Calculated properties

Task: estimate the HSE06 on r2SCAN geometries result for an In atom (bonded to 5 O; 3.79 Å from the defect) at an O vacancy holding two H (charge +2; as one H on metal and a hydroxyl; the missing O was bonded to 2 In and 1 Zn; nearest metals In at 2.0 Å, In at 2.3 Å, Zn at 2.7 Å, Ga at 3.4 Å and Ga at 3.6 Å) in a-InGaZnO₄ (remark: such values missed their lab check, which had only other elements; a learned potential made the glass; the structure isn't a minimum in HSE06).
Answer: ¹¹⁵In NQCC (C_Q) 226 MHz